Simulation summary

Crystal, Method, Remark, Vertical offset of Co above the highest atoms of the clean substrate [angstrom], Deviation of the cobalt atom from the regular lattice position [angstrom], Distance between Co and the closest Ru atom [angstrom], Partial charge on Co from Bader analysis [e], Largest host-lattice atomic displacement u_max [angstrom]
single cobalt atom substituted into the ruthenium lattice 3.0 Å beneath the (10-10) face, rev-vdW-DF2, a lower magnetic state may have been missed, -3.02, 0.01, 2.62, 0.10, 0.04